DFT results

Calculations on ZrN (space group Fm-3m) (in tension along [211], other stresses relaxed) with DFT (r2SCAN) yield an interatomic distance of the most elongated Zr-N neighbor pair at 0% strain in tension of 2.293 angstrom, an interatomic distance of the most elongated Zr-N neighbor pair at 1% strain in tension of 2.303 angstrom, an interatomic distance of the most elongated Zr-N neighbor pair at 2.5% strain in tension of 2.320 angstrom, an interatomic distance of the most elongated Zr-N neighbor pair at 5% strain in tension of 2.350 angstrom, an interatomic distance of the most elongated Zr-N neighbor pair at 7.5% strain in tension of 2.385 angstrom and an interatomic distance of the most elongated Zr-N neighbor pair at 10% strain in tension of 2.426 angstrom.